GdTl2 in Cmmm, face: (1 3 1) / r2SCAN meta-GGA / minimum surface energy among terminations of the (131) plane 0.66 J/m² / WF of the (131) termination with the lowest surface energy 3.83 eV